Simulation summary

| Formula | Symmetry | System | Functional | Result |
|---|---|---|---|---|
| Sr3CoScO6 | R-3c | - | r2SCAN+U | E_f -2.94 eV atom⁻¹ |
| La3CuSiSe7 | P63 | p-type carriers | HSE06+SOC | thermopower S with 1e+18 carriers/cm³ at 900 K 670 μV K⁻¹; thermopower S with 1e+19 carriers/cm³ at 900 K 472 μV K⁻¹; thermopower S with 1e+20 carriers/cm³ at 900 K 277 μV K⁻¹; thermopower S with 1e+21 carriers/cm³ at 900 K 95 μV K⁻¹ |